DFT results

We ran HSE06 on monoclinic platinum diphosphide (PtP$_2$) in No. 15 and found that its calculated minimum vertical band gap is 0.848 eV.

We ran evGW0@r2SCAN on LiHgSeI in R3m and found that its calculated minimum vertical band gap is 0.955 eV.

When orthorhombic PtBa$_2$O$_4$ in No. 55 is calculated with r2SCAN+rVV10, the calculated minimum vertical band gap is 1.023 eV.

When orthorhombic ZnAg$_2$O$_2$ in No. 72 is calculated with GW (G₀W₀@r2SCAN), the calculated minimum vertical band gap is 1.776 eV.